DFT results

Task: estimate the DFT-LDA result for Au2Yb (1 1 0) (I4/mmm) (thickness t = 12.9 Å).
Answer: E_vac − E_F 3.82 eV

Q: What does r²SCAN give for the (10-10) surface of CoAg2Cu3 (P-3m1) (9.2 Å film)?
A: The E_vac − E_F is 4.34 eV.

Task: estimate the HSE result for the (100) surface of RuRh4Pt4 (I4/mmm) (12.2 Å film).
Answer: E_vac − E_F 4.71 eV

Task: estimate the vdW-DF-cx result for a two-dimensional (2D) nanosheet of Ni3IrSe8 (P-3m1) (2 ML).
Answer: E_vac − E_F 5.31 eV

Task: estimate the r²SCAN result for PdRu4Si5 (1 0 1) (P4/mmm) (thickness t = 11.4 Å).
Answer: E_vac − E_F 4.78 eV

Task: estimate the GGA-PBEsol result for a (0001) film of Ni2Sn3 (about 12 Å thick, with In for the outermost Sn).
Answer: E_vac − E_F 3.94 eV

Task: estimate the GGA-PBEsol result for Y5N (11-20) (R-3m) (thickness t = 6.9 Å).
Answer: E_vac − E_F 2.94 eV

Task: estimate the HSE12 result for the (110) surface of TiNi2Cu (P4/mmm) (6.4 Å film).
Answer: E_vac − E_F 4.59 eV

Q: What does PBEsol+SOC give for a (100) slab of PdLa3 (~7 Å thick)?
A: The E_vac − E_F is 2.99 eV.

Task: estimate the r²SCAN result for a (10-10) slab of WV2 (~11 Å thick ({211} of the parent cubic lattice)).
Answer: E_vac − E_F 3.89 eV

Task: estimate the HISS result for the (110) surface of Y2IrIn (P4/mmm) (12.1 Å film).
Answer: E_vac − E_F 3.62 eV

Q: What does r²SCAN give for Ni2Pt2CoMn (1 1 0) (P2/m) (thickness t = 13.7 Å)?
A: The E_vac − E_F is 4.64 eV.

Task: estimate the GGA-PBEsol result for the (100) surface of MnCo3 (I4/mmm) (6.9 Å film).
Answer: E_vac − E_F 4.70 eV

Task: estimate the mBEEF result for the (11-20) surface of Ru2BiO6 (P-31m) (10.4 Å film).
Answer: E_vac − E_F 5.62 eV

Q: What does WC give for AuMn2C (11-20) (R-3m) (thickness t = 4.3 Å)?
A: The E_vac − E_F is 4.14 eV.

Task: estimate the MS0 result for RhLaBN (0 0 1) (P4/nmm) (thickness t = 22.4 Å).
Answer: E_vac − E_F 1.75 eV